First-principles data

Q: What does r2SCAN+U give for CaFeSi₂O₆ hedenbergite?
A: The mean Bader charge (Ca) is 1.64 e, the mean Bader charge (Fe) is 1.52 e, the mean Bader charge (Si) is 3.32 e and the mean Bader charge (O) is -1.63 e.

Q: What does DFT-r2SCAN give for LaCePd₆ [P4/mmm, #123]?
A: The mean Bader charge (La) is 1.47 e, the mean Bader charge (Ce) is 1.50 e and the mean Bader charge (Pd) is -0.49 e.

Q: What does DFT-r2SCAN give for ordered TiGe₀.₂₅Si₁.₇₅ [I2₁2₁2₁, #24]?
A: The mean Bader charge (Ti) is 1.26 e, the mean Bader charge (Ge) is -0.66 e and the mean Bader charge (Si) is -0.62 e.

Q: What does DFT-r2SCAN give for La₃Pt₂Ga₄ [C2/m, #12]?
A: The mean Bader charge (La) is 1.52 e, the mean Bader charge (Pt) is -1.51 e and the mean Bader charge (Ga) is -0.39 e.

Q: What does DFT-r2SCAN give for VFeRuIr [Pmmm, #47]?
A: The mean Bader charge (V) is 1.24 e, the mean Bader charge (Fe) is 0.46 e, the mean Bader charge (Ru) is -0.53 e and the mean Bader charge (Ir) is -1.17 e.

Task: estimate the DFT-r2SCAN result for Y₂FeZnC [P4/mmm, #123].
Answer: mean Bader charge (Y) 1.64 e, mean Bader charge (Fe) -0.11 e, mean Bader charge (Zn) -1.31 e and mean Bader charge (C) -1.86 e

Q: What does r2SCAN+rVV10 give for RbNa5I6 [C2/m]?
A: The mean Bader charge (Rb) is 0.80 e, the mean Bader charge (Na) is 0.87 e and the mean Bader charge (I) is -0.86 e.

Task: estimate the DFT-r2SCAN result for Ti₃Zn₂Al₂ [Immm, #71].
Answer: mean Bader charge (Ti) 0.95 e, mean Bader charge (Zn) -1.21 e and mean Bader charge (Al) -0.22 e